First-principles data

[transition-state theory with Eckart tunneling on r²SCAN-D4//ωB97X-D3(BJ)] addition reaction WOF4 + H2S → W(OH)(SH)F4 in the gas phase (remark: not checked against measurements; may be far slower at low pressure): log10 rate constant (cm3 molecule-1 s-1, 100 °C, high-P limit) = -25.1, log10 rate constant (cm3 molecule-1 s-1, 200 °C, high-P limit) = -22.7, log10 rate constant (cm3 molecule-1 s-1, 300 °C, high-P limit) = -21.0, log10 rate constant (cm3 molecule-1 s-1, 400 °C, high-P limit) = -19.8
[r²SCAN ΔSCF on r²SCAN+rVV10 geometries] bare GaAs (110) substrate, surface Ga atom (bonded to 3 As, and to Cl of the adsorbate; 0.5 Å below the adsorbate-free surface's top heavy atom) beside intact adsorbed ZrCl4, adsorbed at an areal density of 0.74/nm² (remark: its lab check passed, but had no case like this; its calibration, in a metal, may not carry over): Ga 2p3/2 binding energy (referenced to the vacuum level of the adsorbate-free surface, calibrated to one measured line) = 1122.04 eV
[r²SCAN] tantalum carbide (TaC) in No. 225, interstitial He atom, lowest-energy site, He coordinated by 4 C and 4 Ta (remark: rough, from a coarse k-mesh): relaxation volume ΔV_rel = 5.8 Å^3
[harmonic transition-state theory on RPBE//rev-vdW-DF2] reaction Mo((CH3)3CN)2(N(CH3)2)2* → Mo((CH3)3CN)(N(CH3)2)2* + (CH3)3CN* on Mo(110) precovered with 2.3 (CH3)3CN per nm², surface cell area 1.75 nm² (remark: may be too fast, as any rise to the separated fragments isn't counted; the reactant is unbound in this method, so this means little): base-10 logarithm of the forward reaction rate constant in s⁻¹ at 200 °C = -2.2, base-10 logarithm of the forward reaction rate constant in s⁻¹ at 300 °C = 0.4, base-10 logarithm of the forward reaction rate constant in s⁻¹ at 400 °C = 2.3
[DD-r²SCAN] gallium nitride (GaN), Ca–H defect pair (Ca_Ga–H_i), lowest-energy configuration for each charge state (remark: not checked against measurements): relaxation volume ΔV_rel of the +1 charge state, Fermi energy at the valence band edge = 13.9 Å^3, V_rel (q = +1, E_F = CBM) = 19.9 Å^3, strain derivative of the defect formation energy, dE_f/dε, for biaxial tension in the (001) plane, q = +1, E_F at the VBM = -326 meV/%, lowest slope of formation energy vs. tensile strain among defect orientations, uniaxial stress along [100], charge +1, Fermi level at the valence band maximum = -112 meV/%, upper limit over orientations of the formation energy vs. tensile strain slope, uniaxial stress along [100], charge +1, Fermi energy at the valence band edge = -107 meV/%
[r²SCAN+rVV10] lone niobium atom on a free-standing one-layer 1T-SnS2 membrane with two S vacancies, one in each face and as near each other as possible, TS for passing through the sheet: sheet deformation energy = 4.40 eV
[PBEsol molecular dynamics] initially bare Si(100), with buckled dimers (p(2×2)), after adding 13.5 F per nm², one impact of a neutral 25 eV Ne atom, incident along the normal, aimed at a point 0.1 Å from the highest Si atom, on a line that passes 1.30 Å from F 0.8 Å above the top and 1.50 Å from F 0.6 Å above the top, slab at 0 K (remark: not checked against measurements; one trajectory, not a mean): number of original slab bonds still broken between the remaining atoms after relaxation = 0.00, number of bonds created between the surviving slab atoms after relaxation = 1
[HSE] alpha-alumina in No. 167, Y–O defect pair (Y_Al–O_i), charge +2, spin 1, about C1 symmetry, nucleus: O with 3 Al at 1.88 to 2.00 Å and 1 O at 2.16 Å, with the most spin: isotropic ¹⁷O hyperfine constant A_iso = -25.9 MHz, ¹⁷O anisotropic hfi parameter (A∥ − a)/2 = -54.6 MHz, eQV_zz/h at the ¹⁷O nucleus = -11.1 MHz, EFG asymmetry parameter η = 0.29, ∫(ρ↑ − ρ↓) dV over the atom's Voronoi cell = 0.674 electrons, s contribution to the site's PAW-sphere spin magnetisation = 0.011 electrons
[DD-PBE0 on HSE06 geometries] wurtzite ZnO in P63mc, Rh on Zn's site, charge +2, spin 1/2, about Cs symmetry, nucleus: Zn with 4 O at 1.94 to 2.06 Å, 3.42 Å from the atom with the most spin, mean of 2 alike (remark: the isotropic part lacks core polarization): a_iso(⁶⁷Zn) = 2.97 MHz, b(⁶⁷Zn) (hyperfine convention A∥ = a + 2b) = 0.73 MHz
[HSEsol] aluminum arsenide (AlAs), Be–Be defect pair (Be_Al–Be_Al), lowest-energy configuration for each charge state (remark: not checked against measurements): Ω_rel at q = 0 = -13.3 Å^3, minimum dE_f/dε over defect orientations for biaxial tensile strain in the (001) plane, charge state 0 = 18 meV/%, maximum dE_f/dε over defect orientations for biaxial tensile strain in the (001) plane, charge state 0 = 162 meV/%, minimum ∂E_form/∂ε over orientations, uniaxial tension along [110] with lateral relaxation, charge state 0 = -20 meV/%, dE_f/dε for uniaxial stress ∥ [110] (ε > 0 in tension, q = 0, max. over orientations) = 123 meV/%
[ωB97X-D3(BJ)] gaseous Pd(NH2)(hfac), name: amido(hexafluoroacetylacetonato)palladium: Hirshfeld charge q(Pd) = 0.65 e, Hirshfeld charge on the NH2 ligand = -0.20 e, Hirshfeld group charge of the hexafluoroacetylacetonato ligand = -0.45 e
[r²SCAN] amorphous indium gallium oxide with an atomic In:Ga ratio of 1:2, O atom (bonded to 2 In and 2 Ga; 2.54 Å from the defect) at interstitial H (charge +1; as a hydroxyl; nearest metals Ga at 2.3 Å, In at 2.7 Å, Ga at 3.1 Å, In at 3.3 Å and Ga at 3.3 Å) (remark: such values missed their lab check; a learned potential made the glass): nuclear quadrupole coupling constant C_Q of ¹⁷O = -1.64 MHz, EFG asymmetry parameter η = 0.24